Simulation summary

crystal & space group & functional & result \\
\hline
C12H16Cl2N2Si & P-1 & r2SCAN+SOC & valence spin splitting 0.00 meV; valence spin splitting coefficient α 0.00 eV Å; conduction spin splitting 0.00 meV; conduction spin splitting coefficient α 0.00 eV Å \\
VSrTlS4 & P21/m & r2SCAN+SOC & valence spin splitting 0.00 meV; valence spin splitting coefficient α 0.00 eV Å; conduction spin splitting 0.00 meV; conduction spin splitting coefficient α 0.00 eV Å \\
MgAg2F4 & Cmmm & r2SCAN+SOC & valence spin splitting 0.00 meV; valence spin splitting coefficient α 0.00 eV Å; conduction spin splitting 0.00 meV; conduction spin splitting coefficient α 0.00 eV Å \\
C6H8N12Zn & P-1 & r2SCAN+SOC & valence spin splitting 0.00 meV; valence spin splitting coefficient α 0.00 eV Å; conduction spin splitting 0.00 meV; conduction spin splitting coefficient α 0.00 eV Å \\
C6H16Cl6HfN2S2 & P21/c & r2SCAN+SOC & valence spin splitting 0.00 meV; valence spin splitting coefficient α 0.00 eV Å; conduction spin splitting 0.00 meV; conduction spin splitting coefficient α 0.00 eV Å \\
ordered Cs0.5Na1.5U2MoO10 & P-1 & r2SCAN+SOC & valence spin splitting 0.00 meV; valence spin splitting coefficient α 0.00 eV Å; conduction spin splitting 0.00 meV; conduction spin splitting coefficient α 0.00 eV Å \\
PaCsOSe2 & P21/m & r2SCAN+SOC & valence spin splitting 0.00 meV; valence spin splitting coefficient α 0.00 eV Å; conduction spin splitting 0.00 meV; conduction spin splitting coefficient α 0.00 eV Å \\
InPtLiO4 & Imma & r2SCAN+SOC & valence spin splitting 0.00 meV; valence spin splitting coefficient α 0.00 eV Å; conduction spin splitting 0.00 meV; conduction spin splitting coefficient α 0.00 eV Å \\
YAg(SO4)2 & P21/m & r2SCAN+SOC & valence spin splitting 0.00 meV; valence spin splitting coefficient α 0.00 eV Å; conduction spin splitting 0.00 meV; conduction spin splitting coefficient α 0.00 eV Å \\
NaLi2Rh3O6 & C2/m & r2SCAN+SOC & valence spin splitting 0.00 meV; valence spin splitting coefficient α 0.00 eV Å; conduction spin splitting 0.00 meV; conduction spin splitting coefficient α 0.00 eV Å \\
In2Rb2Sb2O & C2/m & r2SCAN+SOC & valence spin splitting 0.00 meV; valence spin splitting coefficient α 0.00 eV Å; conduction spin splitting 0.00 meV; conduction spin splitting coefficient α 0.00 eV Å \\
C8H16N6NiO4 & P21/c & r2SCAN+SOC & valence spin splitting 0.00 meV; valence spin splitting coefficient α 0.00 eV Å; conduction spin splitting 0.00 meV; conduction spin splitting coefficient α 0.00 eV Å \\
AuKPSeS2 & C2/m & r2SCAN+SOC & valence spin splitting 0.00 meV; valence spin splitting coefficient α 0.00 eV Å; conduction spin splitting 0.00 meV; conduction spin splitting coefficient α 0.00 eV Å \\
C3H3O3F4 & C2/c & r2SCAN+SOC & valence spin splitting 0.00 meV; valence spin splitting coefficient α 0.00 eV Å; conduction spin splitting 0.00 meV; conduction spin splitting coefficient α 0.00 eV Å \\
C11H7Br2N5O6 & P-1 & r2SCAN+SOC & valence spin splitting 0.00 meV; valence spin splitting coefficient α 0.00 eV Å; conduction spin splitting 0.00 meV; conduction spin splitting coefficient α 0.00 eV Å \\
VAg3Se3S & R3m & r2SCAN+SOC & valence spin splitting 4 meV; valence spin splitting coefficient α 0.16 eV Å; conduction spin splitting 0.00 meV \\